First-principles data

At the HSE06 on r²SCAN geometries level, an O atom (bonded to 2 Ga and 1 Zn; 2.84 Å from the defect) at interstitial H (charge -1; as a hydroxyl; nearest metals Ga at 2.6 Å, Zn at 2.6 Å, Ga at 2.7 Å, Zn at 2.7 Å and In at 3.0 Å) in a-InGaZnO$_4$ obtained at a quenching rate of 270 K ps⁻¹ (remark: such values missed their lab check; a learned potential made the glass; it may ionize in a larger cell; metals trap two of the electrons, and in HSE06 such forms are almost never as stable as charge +1; includes a lasting rearrangement of the glass) shows a ¹⁷O C_Q of 6.06 MHz.